DFT results

NiAu7 (space group Fm-3m)
functional: SCAN
density of states N(E) averaged over approximately EF ± 0.2 eV: 0.395 states/eV per atom

Cu2RuCa (space group R3m, rhombohedral)
functional: SOGGA
density of states N(E) averaged over approximately EF ± 0.2 eV: 0.748 states/eV per atom
average Fermi velocity: 2.350 10⁵ m/s

Cu2AgIr (space group P2/m, monoclinic)
functional: revTPSS
density of states N(E) averaged over approximately EF ± 0.2 eV: 0.717 states/eV per atom
average Fermi velocity: 3.818 10⁵ m/s

AlRu (space group P2/m, monoclinic), in the unit cell of AgAl
functional: DFT (r2SCAN)
density of states N(E) averaged over approximately EF ± 0.2 eV: 0.961 states/eV per atom
intraband plasma frequency ωp (isotropic average): 3.541 eV
ρ0λ averaged over transport directions: 12.52 10⁻¹⁶ Ω m²

Cu2HgSnSe3Te (space group Cm), -1.5% biaxial strain in the (010) plane
functional: DFT-LDA
density of states N(E) averaged over approximately EF ± 0.2 eV: 0.086 states/eV per atom
strain energy: 3.069 meV/atom
mean in-plane normal stress in the tension-positive convention: -1.308 GPa

C15 NbCr2 (space group Fd-3m), +1.5% biaxial strain in the (001) plane, other dimensions held
functional: DFT (PBEsol)
density of states N(E) averaged over approximately EF ± 0.2 eV: 1.178 states/eV per atom
strain energy: 9.731 meV/atom
mean in-plane normal stress in the tension-positive convention: 7.431 GPa

WMoO4 (space group Imm2)
functional: PBEsol+U
density of states N(E) averaged over approximately EF ± 0.2 eV: 0.433 states/eV per atom

RhAu7 (space group Fm-3m, cubic)
functional: hybrid DFT (HSE06)
density of states N(E) averaged over approximately EF ± 0.2 eV: 0.430 states/eV per atom

SnHgAu2S3Te (space group Cm, monoclinic)
functional: DFT (PBEsol)
density of states N(E) averaged over approximately EF ± 0.2 eV: 0.144 states/eV per atom

WVZrSi6 (space group Fmm2, orthorhombic)
functional: r²SCAN-L
density of states N(E) averaged over approximately EF ± 0.2 eV: 0.254 states/eV per atom

WTa2Ge6 (space group C222, orthorhombic)
functional: vdW-DF3-opt2
density of states N(E) averaged over approximately EF ± 0.2 eV: 0.295 states/eV per atom

BiZr2Sb (space group R3m, rhombohedral), -2.25% uniaxial deformation along [0001], cell otherwise fixed
functional: hybrid DFT (HSE06)
density of states N(E) averaged over approximately EF ± 0.2 eV: 0.179 states/eV per atom
average Fermi velocity: 3.290 10⁵ m/s
strain energy: 6.088 meV/atom
uniaxial stress (tension positive): -3.475 GPa

TaV2 (space group P-3m1, trigonal)
functional: HISS+SOC
density of states N(E) averaged over approximately EF ± 0.2 eV: 1.049 states/eV per atom
average Fermi velocity: 3.113 10⁵ m/s

In3Rh2 (space group P-3m1, trigonal), -2.4% [0001] uniaxial strain
functional: SCAN+rVV10
density of states N(E) averaged over approximately EF ± 0.2 eV: 0.623 states/eV per atom
strain energy: 9.447 meV/atom
uniaxial stress (tension positive): -6.252 GPa

Ir2In2B (space group Immm), at 4.5 GPa
functional: HSE12
density of states N(E) averaged over approximately EF ± 0.2 eV: 0.255 states/eV per atom

AuV3 (space group Cmmm, orthorhombic)
functional: LDA (VWN)
density of states N(E) averaged over approximately EF ± 0.2 eV: 1.133 states/eV per atom
average Fermi velocity: 2.595 10⁵ m/s

PdSr3Ba2 (space group Immm, orthorhombic)
functional: DFT (r2SCAN)
density of states N(E) averaged over approximately EF ± 0.2 eV: 0.899 states/eV per atom

CuAu2Pd5 (space group I4/mmm, tetragonal)
functional: r²SCAN+SOC
remark: doubtful
density of states N(E) averaged over approximately EF ± 0.2 eV: 0.826 states/eV per atom

Co2LiSi (space group Fm-3m, cubic), in the unit cell of MnCo2Si
functional: SCAN
density of states N(E) averaged over approximately EF ± 0.2 eV: 0.395 states/eV per atom
average Fermi velocity: 5.450 10⁵ m/s
maximum local spin moment: 0.011 Bohr magnetons

NbAg3 (space group P4/nmm)
functional: r²SCAN+SOC
density of states N(E) averaged over approximately EF ± 0.2 eV: 0.546 states/eV per atom

Zr2Ga (space group P63/mmc)
functional: r²SCAN+D3(BJ)
density of states N(E) averaged over approximately EF ± 0.2 eV: 0.871 states/eV per atom
intraband plasma frequency ωp (isotropic average): 4.197 eV
Drude ħω_p (ab-plane component): 3.373 eV
bare c-axis plasma frequency ωp,c: 5.485 eV
ρ0λ averaged over transport directions: 11.41 10⁻¹⁶ Ω m²
resistivity–mean free path product in the basal plane: 16.92 10⁻¹⁶ Ω m²

La2BaSe3 (space group P-3m1, trigonal)
functional: PBEsol+SOC
density of states N(E) averaged over approximately EF ± 0.2 eV: 0.458 states/eV per atom

Y4AuZn (space group P4/mmm)
functional: hybrid DFT (HSE06)
density of states N(E) averaged over approximately EF ± 0.2 eV: 0.789 states/eV per atom

GaGe2SbSe5 (space group P3m1)
functional: DFT (r2SCAN)
density of states N(E) averaged over approximately EF ± 0.2 eV: 0.231 states/eV per atom